Simulation summary

[r²SCAN] Cs1 F6 Re1 in R-3: electrons per atom (filled shells, Cs 5p) = 6.0, band centre from the valence band top (filled shells, Cs 5p) = -6.78 eV, electrons per atom (filled shells, Re 5d) = 4.0, band centre from the valence band top (filled shells, Re 5d) = -5.02 eV, electrons per atom (filled shells, F 2p) = 5.5, band centre from the valence band top (filled shells, F 2p) = -5.10 eV
[r²SCAN] As1 La2 Pd4 Sb3 in P-4m2: quadrupole coupling size (As) = 87.9 MHz, highest NQR line (As) = 43.9 MHz
[r²SCAN] Ce6Pa4O19 in Cm: net moment = 0.21 μB per atom
[HSE] La3 O14 Y1 Zr4 in R-3m: computed least direct gap = 5.31 eV, computed band gap with spin-orbit coupling = 5.26 eV
[r²SCAN] Cu2 In1 Pt5 in Pbam: permittivity at 633 nm (ε1) = -14, permittivity at 633 nm (ε2) = 23
[r²SCAN] La2 Pd3 Zn2 in Cmcm: nearest neighbours (Pd–Zn) = 2.59 Å, nearest neighbours (La–Pd) = 3.02 Å
[r²SCAN] Y3Zn2 in P4/mbm: permittivity at 633 nm (ε1) = -7.0, permittivity at 633 nm (ε2) = 9.9
[r²SCAN] CrNi6Rh in Fmmm: elastic constant (C11) = 353 GPa, elastic constant (C12) = 159 GPa, elastic constant (C13) = 81.7 GPa, elastic constant (C22) = 289 GPa, elastic constant (C23) = 166 GPa, elastic constant (C33) = 338 GPa
[r²SCAN] Ga3 Mg3 Pd1 Pt2 in P-62m: colour CIELAB (L*) = 89, colour CIELAB (a*) = -2, colour CIELAB (b*) = 6, colour CIELAB (C*) = 6
[r²SCAN] LaVOSe2 in C2/m: density = 6.23 g/cm³
[r2SCAN+rVV10] Bi1 Ca5 P2 in I4/mcm: mean Bader basin volume (Ca) = 15.8 Å³, mean Bader basin volume (Bi) = 58.0 Å³, mean Bader basin volume (P) = 36.3 Å³
[r²SCAN] Ga1 Ir1 Sc2 in Fm-3m: permittivity at 633 nm (ε1) = -1.2, permittivity at 633 nm (ε2) = 8.1
[r2SCAN+rVV10] Ta3NbSe2 in P4mm (remark: metallic, and in good metals electrons carry most of the heat): bulk over shear modulus = 1.67, longitudinal sound speed = 3.64 km/s, transverse sound speed = 2.10 km/s, mean sound speed = 2.33 km/s, Debye temperature = 261 K, minimum lattice thermal conductivity = 0.62 W/(m K)
[r²SCAN] Hf4 N4 Sc1 in I4/m: quadrupole coupling size (Hf) = 361 MHz, highest NQR line (Hf) = 76.7 MHz, field gradient Vzz (N) = 0.41 ×10²¹ V/m², field gradient's asymmetry (N) = 0.85, quadrupole coupling size (N) = 0.204 MHz, highest NQR line (N) = 0.196 MHz
[r²SCAN] Ga5 Sc4 Zr1 in P4/mmm: log moment slope with log volume = 0.80, hydrostatic bulk modulus = 88.9 GPa
[r²SCAN] Ag2 O6 Te1 Zr1 in Fm-3m: field gradient Vzz (Ag) = 0.00 ×10²¹ V/m², field gradient Vzz (Zr) = 0.00 ×10²¹ V/m², field gradient Vzz (Te) = 0.00 ×10²¹ V/m², field gradient Vzz (O) = 10.3 ×10²¹ V/m², field gradient's asymmetry (O) = 0.00, quadrupole coupling size (O) = 6.38 MHz
[r2SCAN+rVV10 shifted to the HSE06 gap] C8H9NO3 in P21: refractive index at long wavelengths = 1.77, electronic permittivity = 3.13, refractive index at 589 nm = 1.84, birefringence at long wavelengths = 0.451, birefringence at 589 nm = 0.565, Abbe number = 12
[r2SCAN+rVV10] Rb2KAmCl6 in R-3m: hole mass (in the ab plane) = 15 m_e
[r²SCAN] Ag1 K1 O7 S2 in P-1: electrons per atom (filled shells, O 2p) = 4.8, band centre from the valence band top (filled shells, O 2p) = -4.02 eV
[r2SCAN+U shifted to the HSE06 gap] Cr2 F6 Sr1 in C2/m: refractive index at 589 nm (at 19° from c) = 1.48, refractive index at 589 nm (along b) = 1.50, refractive index at 589 nm (at 15° from a) = 1.50
[r²SCAN] Ag1 Al3 F12 K2 in R-3m: mean Bader basin volume (K) = 21.8 Å³, mean Bader basin volume (Ag) = 18.3 Å³, mean Bader basin volume (Al) = 3.0 Å³, mean Bader basin volume (F) = 14.3 Å³
[HSE] Ca2NiO4 in I4/mmm: computed band gap = 0.00 eV
[r²SCAN] TaW2Mo in Pmmm: electrons per atom (filled shells, Ta 5d) = 4.0, band centre from the Fermi level (filled shells, Ta 5d) = -2.48 eV, electrons per atom (filled shells, W 5d) = 4.9, band centre from the Fermi level (filled shells, W 5d) = -2.63 eV, electrons per atom (filled shells, Mo 4d) = 5.3, band centre from the Fermi level (filled shells, Mo 4d) = -2.50 eV
[r²SCAN] ScMgTi2N in P4/mmm: volume = 15.8 Å³ per atom